Computed values

MgCd3S4 (space group P-43m), Cd vacancy | r²SCAN+rVV10 with HSE06 band edges (remark: further charges may be stable) | emission linewidth at 300 K for electron capture by the -1 charge state: 0.42 eV
olivine manganese(III) phosphate(010) slab, outermost layer O, subsurface MnPO2 | r²SCAN+U | filled surface-state position with respect to the VB maximum: 0.18 eV | directionally averaged tensile surface stress: 0.2 N/m
NiAs-type chromium antimonide(0001) slab, outermost layer Cr, subsurface Sb and, on the other side, outermost layer Sb, subsurface Cr | DFT (r2SCAN) | average surface energy: 1.28 J m-2 | average isotropic surface stress (positive = tensile): -0.2 N/m
Ba2AgSi3 (space group Fddd, no. 70), substitutional Ga on the Si site (Ga_Si), site 32h at 0.11 0.3 0.88, in the growth that favours it most | r²SCAN with HSE06 band edges | E_f(q = 0, EF = E_VBM): 0.40 eV | E_f(q = -1, EF = E_VBM): 0.46 eV
GaAl2As3 (space group Cc, no. 9), antisite Ga on the Al sublattice (Ga_Al), site 4a at 0.5 0.08 0.5, in the growth that favours it most | r²SCAN with HSE06 band edges | E_form (EF at midgap): -0.02 eV
Ca3Pd2Ag(001) slab (space group P4/mmm, no. 123), outermost layer Ca, subsurface Pd, Ca and Pd and, on the other side, outermost layer Ag, subsurface Ca | DFT (r2SCAN) | average surface energy: 0.86 J m-2 | average isotropic surface stress (positive = tensile): 0.5 N/m
corundum-type Mg4Ta2O9 (space group P-3c1, no. 165), neutral O monovacancy (V_O), site 6f at 0.29 0 0.25, O-rich | DFT (r2SCAN) | defect formation energy: 6.4 eV
La3Mo4O16F (space group P-1), Mg on La's site, site 2i at 0.22 0.72 0.38 | r²SCAN with HSE06 band edges (remark: further charges may be stable) | acceptor ionization energy (0/−1): 1.27 eV | (0/−1) charge transition level below the CBM: 3.82 eV
EuCuAs(0001) slab (space group P63/mmc, no. 194), outermost layer half a plane of Eu, subsurface CuAs | DFT (r2SCAN) | perpendicular relaxation of the outermost europium atoms away from the slab's central plane: -0.28 angstrom
AlTi3N4(210) slab (space group Pm-3m, no. 221), outermost layer AlTiN2, subsurface Ti2N2 | DFT (r2SCAN) | WF: 3.4 eV
MnGe(BO3)2(0001) slab (space group R-3, no. 148), outermost layer half a plane of Mn, subsurface BO3, from the bulk band edges | hybrid DFT (HSE06) | ionization energy: 5.4 eV
Sn4TeSe3 (space group Pm), (10-1) surface, ending in 2 Sn over TeSe and, on the other side, ending in SnSe2 over Sn | r²SCAN+rVV10 | average surface energy: 0.34 J m-2 | average isotropic surface stress (positive = tensile): 0.0 N/m
Hf3Zn3N(100) slab (space group Fd-3m, no. 227), outermost layer half a plane of Hf, subsurface Hf | DFT (r2SCAN) | average surface energy: 2.22 J m-2 | average isotropic surface stress (positive = tensile): 1.0 N/m
MgNiO2(101) slab (space group I41/amd, no. 141), outermost layer NiO, subsurface MgO, from the bulk band edges | r²SCAN+U | ionization energy: 5.8 eV
CrB-type nickel monoboride, neutral B monovacancy (V_B), B-rich | DFT (r2SCAN) | defect formation energy: 0.1 eV
zinc-blende SiGe, F interstitial adjacent to the F interstitial (F_i–F_i), an ordered alloy | DFT (r2SCAN) (remark: F_i–F_i(0) can rearrange into a lower defect; F_i(+1) can rearrange into a lower defect; F_i can rearrange into a lower defect) | pair binding energy for (F_i-F_i)× formed from F_i′ + F_i• (positive if bound): 1.19 eV